Computed values

We ran LDA on r2SCAN+rVV10 geometries on an unsupported 4-cation-layer (010) slab cleaved from ferroelectric o-HfO₂ (Pca21) (polar axis along c, 2 H₂O adsorbed on each surface per 26 Å² cell) (remark: not checked against measurements; sensitive to the arrangement of H) and found that its magnitude of the vacuum potential step across the slab is 0.00 eV.

When dichlorobis(cyclopentadienyl)hafnium adsorbed on bare W(110) slab (surface cell area 1.13 nm², p = 10 Pa) is calculated with transition-state theory on rev-vdW-DF2//r2SCAN+rVV10 (remark: this method missed its lab check on desorption; the adsorbed molecule has a nearly broken bond), the base-10 logarithm of the equilibrium fractional coverage of the intact adsorbate at 250 °C, without reactions is 0.0.

We ran optB88-vdW//rev-vdW-DF2 on dissociation of adsorbed Mo(N(CH₃)₂) into Mo* and N(CH₃)₂* on Mo(110) (remark: this method puts whole depositions too far uphill) and found that its reaction energy with each species adsorbed separately is -0.12 eV.

When cleavage of oxygen from surface-bound RuO₄, with RuO₃ and O both staying adsorbed, on RuAl(100) terminated by aluminum is calculated with r2SCAN+rVV10//rev-vdW-DF2 (remark: the same calculation in rev-vdW-DF2 missed its lab check; the barrier may be too low, as DFT didn't follow the whole path), the ETS − E(gas-phase reactant) is -7.52 eV.

We ran PBE0-D3(BJ)//ωB97X-D3(BJ) on gaseous GaMe2(OSiH3) (name: dimethyl(siloxo)gallium) (remark: not checked against measurements) and found that its vertical ionisation energy (VIE) is 9.57 eV, its adiabatic IE is 8.99 eV, its EA_ad is 0.29 eV and its E(neutral) − E(anion) at the anion's equilibrium geometry is 1.33 eV.

When interstitial oxygen in amorphous InGaZnO₄ quenched at 3 K/ps (at a site where it rests at charge 0 as a peroxide ion, with O bonded to Ga at 1.98 Å, In at 2.39 Å, In at 2.48 Å, and O bonded to Zn at 2.09 Å, Zn at 2.12 Å, Ga at 2.13 Å) is calculated with HSE (remark: a learned potential made the glass; not checked against measurements, and a related check on crystals missed; one site in one model; includes a lasting rearrangement of the glass), the transition level (0/2−) above Ev is 1.90 eV.

When the reaction Rh(cod)(Cp)* → Rh(cod)* + (Cp)* on Rh(111) precovered with 5.1 O per nm² (1.57 nm² cell, cod: 1,5-cyclooctadiene) is calculated with rev-vdW-DF2 (remark: the saddle is mainly another motion than the bond's breaking), the Rh–C distance in the transition state, breaking bond is 2.23 angstrom, the magnitude of the imaginary frequency at the transition state in the rigid-slab approximation is 42 cm^-1, the transition-state net Bader charge of the adsorbate is 0.40 e and the ZPE difference between transition state and initial state is -0.02 eV.

We ran harmonic transition-state theory on r2SCAN+rVV10//rev-vdW-DF2 on the reaction SiHF* → SiF* + H* on Si/Ti-terminated C54-TiSi2(131) (axes a < b < c) (remark: the same calculation in rev-vdW-DF2 missed its lab check on barriers) and found that its log10 of the forward rate constant in s⁻¹ at 200 °C is 9.0, its log10 of the forward rate constant in s⁻¹ at 300 °C is 9.8, its log10 of the forward rate constant in s⁻¹ at 400 °C is 10.3 and its 300 °C reverse rate constant per site at unit coverages, log10(k/s⁻¹) is 11.2.